At the r2SCAN level, Y4Hf3O12 (P-1) shows a bulk modulus B of 174 GPa.